Simulation summary

Task: estimate the r2SCAN result for tetragonal NiMoHf2 (No. 123) (constrained to the Hf2MoPd lattice).
Answer: mean distance to the closest neighbouring atom 2.863 Å and ⟨d⟩ from the Ni site to its 14 NNs 3.054 Å

Task: estimate the HISS result for cubic NiHg (No. 221) ((001) plane strained biaxially by -2.25%).
Answer: minimum optical phonon frequency ω_min at the Γ point (imaginary modes negative) 180.4 1/cm

Q: What does SevenNet-0 (machine-learned potential) give for Ca2ZnTe2S (Immm)?
A: The minimum optical phonon frequency ω_min at the Γ point (imaginary modes negative) is -123.7 1/cm.

Q: What does r2SCAN+D3(BJ) give for VF5 (P4/n) (at 3 GPa) (remark: without LO-TO splitting)?
A: The highest optical phonon frequency at Γ is 785 1/cm.

Q: What does BLYP give for triclinic Ca2C4N4Se3S (No. 1)?
A: The directionally averaged hole effective mass (harmonic mean) is 2.748 m₀.

Task: estimate the HISS result for monoclinic Pb5Se4Te (No. 12).
Answer: bulk modulus B0 51 GPa

Q: What does EAM (force field) give for L21 AlCo2Ti ((001) plane strained biaxially by +2.4%)?
A: The V/N is 13.9 Å³/atom.

Task: estimate the MS1 result for monoclinic LaHTeS (No. 6).
Answer: V/N 27.0 Å³/atom

Q: What does PBEsol give for hexagonal ZnLiHf (No. 187)?
A: The formation energy from the elements is 0.03 eV per atom.

Task: estimate the MACE-MPA-0 (machine-learned potential) result for Heusler Co2FeGe (+0.8% uniaxial strain parallel to [111]).
Answer: minimum optical phonon frequency ω_min at the Γ point (imaginary modes negative) 183.9 1/cm

Q: What does r2SCAN give for monoclinic LaSr2NaSe4 (No. 10) ((001) plane strained biaxially by -1.5%)?
A: The maximum first-shell Se–neighbour separation r_max is 3.133 Å and the strain perpendicular to the (001) plane is 1.183 %.

Q: What does r2SCAN+rVV10 give for triclinic IrCoSc8 (No. 2)?
A: The mean density of states in a window of roughly ±0.4 eV centred on EF is 1.045 states/eV per atom and the excess enthalpy over a mechanical mixture of I4/m Sc4Co and I4/m Sc4Ir is -1.734 meV per atom.